First-principles data

Task: estimate the a collision-limit estimate on ωB97M-V//PBE0-D3(BJ) result for the gas-phase reaction [Sr(OEt)2]2 → 2 Sr(OEt)2 (remark: not checked against measurements).
Answer: log10 of the upper limit to the high-pressure-limit rate constant (s⁻¹) at 200 °C -6.5, log10 of the upper limit to the high-pressure-limit rate constant (s⁻¹) at 300 °C -1.7 and log10 of the upper limit to the high-pressure-limit rate constant (s⁻¹) at 400 °C 1.6

Task: estimate the a collision-limit estimate on CCSD(T)//PBE0-D3(BJ) result for the gas-phase reaction GeCl4 → GeCl3 + Cl (remark: not checked against measurements).
Answer: log10 of the upper limit to the high-pressure-limit rate constant (s⁻¹) at 200 °C -23.1, log10 of the upper limit to the high-pressure-limit rate constant (s⁻¹) at 300 °C -16.0 and log10 of the upper limit to the high-pressure-limit rate constant (s⁻¹) at 400 °C -11.0

Task: estimate the a collision-limit estimate on r²SCAN-D4//PBE0-D3(BJ) result for the gas-phase reaction MgCp(NH2) → MgCp + NH2 (remark: not checked against measurements).
Answer: log10 of the upper limit to the high-pressure-limit rate constant (s⁻¹) at 200 °C -19.8, log10 of the upper limit to the high-pressure-limit rate constant (s⁻¹) at 300 °C -13.5 and log10 of the upper limit to the high-pressure-limit rate constant (s⁻¹) at 400 °C -9.1

Q: What does a collision-limit estimate on r²SCAN-D4//PBE0-D3(BJ) give for the gas-phase reaction GaFCl2 → GaCl2 + F (remark: not checked against measurements)?
A: The log10 of the upper limit to the high-pressure-limit rate constant (s⁻¹) at 200 °C is -37.7, the log10 of the upper limit to the high-pressure-limit rate constant (s⁻¹) at 300 °C is -28.2 and the log10 of the upper limit to the high-pressure-limit rate constant (s⁻¹) at 400 °C is -21.5.

Task: estimate the a collision-limit estimate on ωB97M-V//PBE0-D3(BJ) result for the gas-phase reaction PtMe2(PMe3)2 → PtMe2(PMe3) + PMe3 (remark: not checked against measurements).
Answer: log10 of the upper limit to the high-pressure-limit rate constant (s⁻¹) at 200 °C -0.6, log10 of the upper limit to the high-pressure-limit rate constant (s⁻¹) at 300 °C 3.0 and log10 of the upper limit to the high-pressure-limit rate constant (s⁻¹) at 400 °C 5.5

Task: estimate the a collision-limit estimate on PBE0-D3(BJ) result for the gas-phase reaction [Mg(nPr)2]2 → 2 Mg(nPr)2 (remark: not checked against measurements).
Answer: log10 of the upper limit to the high-pressure-limit rate constant (s⁻¹) at 200 °C 6.4, log10 of the upper limit to the high-pressure-limit rate constant (s⁻¹) at 300 °C 8.8 and log10 of the upper limit to the high-pressure-limit rate constant (s⁻¹) at 400 °C 10.5

Q: What does a collision-limit estimate on PBE0-D3(BJ) give for the gas-phase reaction ZnHI → ZnH + I (remark: not checked against measurements)?
A: The log10 of the upper limit to the high-pressure-limit rate constant (s⁻¹) at 200 °C is -20.2, the log10 of the upper limit to the high-pressure-limit rate constant (s⁻¹) at 300 °C is -13.9 and the log10 of the upper limit to the high-pressure-limit rate constant (s⁻¹) at 400 °C is -9.5.

Q: What does a collision-limit estimate on r²SCAN-D4//PBE0-D3(BJ) give for the gas-phase reaction Ge(hmds)2 → Ge(hmds) + hmds (hmds: bis(trimethylsilyl)amido) (remark: not checked against measurements)?
A: The log10 of the upper limit to the high-pressure-limit rate constant (s⁻¹) at 200 °C is -13.0, the log10 of the upper limit to the high-pressure-limit rate constant (s⁻¹) at 300 °C is -6.8 and the log10 of the upper limit to the high-pressure-limit rate constant (s⁻¹) at 400 °C is -2.4.

Task: estimate the a collision-limit estimate on r²SCAN-D4//PBE0-D3(BJ) result for the gas-phase reaction Rh(hfac)(chd) → Rh(hfac) + chd (chd: 1,3-cyclohexadiene, hfac: hexafluoroacetylacetonato) (remark: not checked against measurements; a ground state's spin is unsure).
Answer: log10 of the upper limit to the high-pressure-limit rate constant (s⁻¹) at 200 °C -17.1, log10 of the upper limit to the high-pressure-limit rate constant (s⁻¹) at 300 °C -10.4 and log10 of the upper limit to the high-pressure-limit rate constant (s⁻¹) at 400 °C -5.8

Task: estimate the a collision-limit estimate on r²SCAN-D4//PBE0-D3(BJ) result for the gas-phase reaction Ti(iBu)(OMe)3 → Ti(OMe)3 + iBu (remark: not checked against measurements).
Answer: log10 of the upper limit to the high-pressure-limit rate constant (s⁻¹) at 200 °C -2.9, log10 of the upper limit to the high-pressure-limit rate constant (s⁻¹) at 300 °C 1.5 and log10 of the upper limit to the high-pressure-limit rate constant (s⁻¹) at 400 °C 4.5

Q: What does a collision-limit estimate on ωB97M-V//PBE0-D3(BJ) give for the gas-phase reaction Fe(CO)3 → Fe(CO)2 + CO (remark: not checked against measurements; spin-contaminated)?
A: The log10 of the upper limit to the high-pressure-limit rate constant (s⁻¹) at 200 °C is 4.5, the log10 of the upper limit to the high-pressure-limit rate constant (s⁻¹) at 300 °C is 6.7 and the log10 of the upper limit to the high-pressure-limit rate constant (s⁻¹) at 400 °C is 8.3.

Task: estimate the a collision-limit estimate on ωB97M(2)//PBE0-D3(BJ) result for the gas-phase reaction GaCl3(py) → GaCl3 + pyridine (py: pyridine) (remark: not checked against measurements).
Answer: log10 of the upper limit to the high-pressure-limit rate constant (s⁻¹) at 200 °C 1.5, log10 of the upper limit to the high-pressure-limit rate constant (s⁻¹) at 300 °C 4.4 and log10 of the upper limit to the high-pressure-limit rate constant (s⁻¹) at 400 °C 6.4

Task: estimate the a collision-limit estimate on ωB97M-V//PBE0-D3(BJ) result for the gas-phase reaction MgCpBr → MgCp + Br (remark: not checked against measurements).
Answer: log10 of the upper limit to the high-pressure-limit rate constant (s⁻¹) at 200 °C -29.5, log10 of the upper limit to the high-pressure-limit rate constant (s⁻¹) at 300 °C -21.4 and log10 of the upper limit to the high-pressure-limit rate constant (s⁻¹) at 400 °C -15.8

Q: What does a collision-limit estimate on PBE0-D3(BJ) give for the gas-phase reaction Pt(EtCp)Me3 → Pt(EtCp)Me2 + Me (remark: not checked against measurements)?
A: The log10 of the upper limit to the high-pressure-limit rate constant (s⁻¹) at 200 °C is -4.1, the log10 of the upper limit to the high-pressure-limit rate constant (s⁻¹) at 300 °C is -0.1 and the log10 of the upper limit to the high-pressure-limit rate constant (s⁻¹) at 400 °C is 2.7.

Q: What does a collision-limit estimate on ωB97M-V//PBE0-D3(BJ) give for the gas-phase reaction Ga(hmds)3 → Ga(hmds)2 + hmds (hmds: bis(trimethylsilyl)amido) (remark: not checked against measurements)?
A: The log10 of the upper limit to the high-pressure-limit rate constant (s⁻¹) at 200 °C is -20.0, the log10 of the upper limit to the high-pressure-limit rate constant (s⁻¹) at 300 °C is -12.3 and the log10 of the upper limit to the high-pressure-limit rate constant (s⁻¹) at 400 °C is -6.9.

Q: What does a collision-limit estimate on r²SCAN-D4//PBE0-D3(BJ) give for the gas-phase reaction AlCl2Br → AlClBr + Cl (remark: not checked against measurements)?
A: The log10 of the upper limit to the high-pressure-limit rate constant (s⁻¹) at 200 °C is -34.7, the log10 of the upper limit to the high-pressure-limit rate constant (s⁻¹) at 300 °C is -25.7 and the log10 of the upper limit to the high-pressure-limit rate constant (s⁻¹) at 400 °C is -19.4.